Computed values

According to r2SCAN on HSE06 geometries, antimony on a lattice site in carbon (Fd-3m) (charge 0, spin 1/2, about C3v symmetry, nucleus: C with 4 C at 1.54 to 1.55 Å, 6.13 Å from the atom with the most spin) (remark: the cell is far too small for this state; in a test radical the isotropic part was over 25% off the all-electron value) has an isotropic ¹³C hyperfine coupling constant of 37.9 MHz and a b(¹³C) (where A∥ = a + 2b) of 0.02 MHz.

According to hybrid DFT (HSE06), B on C's site next to B on C's site in 3C-SiC (F-43m) (3C polytype, charge -1, spin 1/2, about C2v symmetry, nucleus: C with 4 Si at 1.88 to 1.91 Å, 3.11 Å from the atom with the most spin, mean of 2 alike) has an isotropic ¹³C hyperfine coupling constant of 19.3 MHz, a b(¹³C) (where A∥ = a + 2b) of 5.00 MHz, an integrated spin magnetization in the atom's Voronoi volume of 0.048 electrons, a site-projected net spin of s character (PAW sphere) of 0.004 electrons and a net p-electron spin within the atom's projector augmented-wave sphere of 0.027 electrons.